Calculated properties

| Formula | Space group | Functional | Remark | Volume [Å³/atom] |
|---|---|---|---|---|
| CoIrPd6Zn8 | #139 | MACE-MPA-0 (machine-learned potential) | doubtful: it relaxed to a cell whose proportions differ from the given one's by over 8% | 14.1 |
| AgCuPt12Zr2 | #139 | EAM (force field) | - | 15.8 |
| ordered Ga0.5Al0.5N | #33 | DFT-PBEsol | - | 10.9 |
| CaNi3Sr | #156 | DFT-PBEsol | - | 22.9 |